formula & space group & system & theory & computed band gap [eV] \\
\hline
Sr2H3I & P-3m1 & uniaxial strain ε = +1% along [1-100] & HSE06@PBE & 3.04 \\